DFT results

| formula | theory | remark | binding energy of the free neutral atom to the sheet (positive if bound) [eV] |
|---|---|---|---|
| Ni interstitial within a freestanding 2H-MoSe₂ monolayer | r2SCAN+rVV10 | the same atoms are lower as another defect; not checked against measurements | 2.52 |